{"compound": "lonsdaleite elemental silicon", "method": "vdW-DF2", "computed largest spacing between adjacent energy levels near the Fermi level [eV]": 0.759, "computed gap between the highest occupied and lowest unoccupied levels [eV]": 0.759, "experimental value": "optical gap 1.2 eV (4H, single crystal)"}
{"compound": "triclinic SnZnO2", "space_group": "P-1, no. 2", "system": "neutral interstitial tin (Sn_i), 32 atoms per supercell", "method": "PBEsol", "computed largest spacing between adjacent energy levels near the Fermi level [eV]": 0.451, "computed gap between the highest occupied and lowest unoccupied levels [eV]": 0.451}
{"compound": "orthorhombic Ga4PAs2Sb", "space_group": "Amm2, no. 38", "method": "HSE06", "computed largest spacing between adjacent energy levels near the Fermi level [eV]": 0.536, "computed gap between the highest occupied and lowest unoccupied levels [eV]": 0.536}
{"compound": "BaCF", "space_group": "C2/m", "system": "P substituting for C, 1 in 8", "method": "HLE17", "computed largest spacing between adjacent energy levels near the Fermi level [eV]": 2.149, "computed gap between the highest occupied and lowest unoccupied levels [eV]": 0.555}
{"compound": "orthorhombic MgLaNO", "space_group": "Pmc2_1, no. 26", "system": "substitutional gold on the magnesium site (Au_Mg), site fraction 1/8", "method": "rMGGAC", "computed largest spacing between adjacent energy levels near the Fermi level [eV]": 1.542, "computed gap between the highest occupied and lowest unoccupied levels [eV]": 0.000}
{"compound": "monoclinic Hg2Zn4SeTe5", "space_group": "Cm, no. 8", "system": "neutral zinc vacancy (V_Zn) (site 3 of 4), 36 atoms per supercell", "method": "PBEsol", "computed largest spacing between adjacent energy levels near the Fermi level [eV]": 0.401, "computed gap between the highest occupied and lowest unoccupied levels [eV]": 0.000}
{"compound": "orthorhombic MgZnO2", "space_group": "C222, no. 21", "system": "neutral oxygen vacancy (V_O) (site 1 of 2), 24 atoms per supercell", "method": "PBEsol", "computed largest spacing between adjacent energy levels near the Fermi level [eV]": 1.780, "computed gap between the highest occupied and lowest unoccupied levels [eV]": 1.780, "experimental value": "Mg0.5Zn0.5O (alloy): band gap 4.5 eV (film, metastable solid solution)"}
{"compound": "monoclinic Mg3ZnO4", "space_group": "C2/c, no. 15", "system": "neutral zinc on the magnesium site (Zn_Mg) (site 2 of 2), 32 atoms per supercell", "method": "vdW-DF-C09", "computed largest spacing between adjacent energy levels near the Fermi level [eV]": 3.010, "computed gap between the highest occupied and lowest unoccupied levels [eV]": 3.010}